First-principles data

PBEsol predicts that CdGd$_3$O (cadmium gadolinium oxide) (space group R$\bar{3}$m) (-1% uniaxial strain along [0001]) has a net magnetic moment μ of 0.0 μ_B/atom.